{"compound": "α-cristobalite SiO2(101) with a single-silanol density of 4.9 nm⁻²", "system": "band of the bend of OH bonded to La and Si (the 3rd highest in wavenumber of 3 such; one mode per cell) at the reacting site after the step La-O-H* + HfCl4 → La-O-HfCl3* + HCl (earlier: LaCp3 binds at O-H and loses Cp as CpH, then H2O replaces the grafted group's Cp with OH, releasing CpH (twice)), in-plane cell area of 1.6 nm²", "method": "rev-vdW-DF2", "remark": "not checked against measurements; the product may have lower forms", "IIR per cell (E ⊥ surface) [km/mol]": 1.1}